formula, symmetry, theory, E_form [eV/atom]
SrCaTl16, "P4/mmm, #123", r2SCAN meta-GGA, -0.11